Formula & Space group & Theory & Result \\
\hline
Li$_5$MgHf$_{18}$N$_{24}$ & Cm & DFT-r2SCAN & volume 11.2 Å³/atom \\
CuZnAuI4 & I-4 & r2SCAN+rVV10 & density 6.17 g/cm³; energy above competing phases 73 meV/atom; cohesive energy 2.50 eV/atom \\